DFT results

yttrium zirconium nitride (YZrN2) in C2/m
functional: r2SCAN meta-GGA
atomic volume: 13.2 Å³ per atom

lutetium gold oxide (LuAuO) in P4/nmm
functional: SevenNet-l3i5+D3(BJ) (machine-learned potential)
ΔHf: -2.30 eV per atom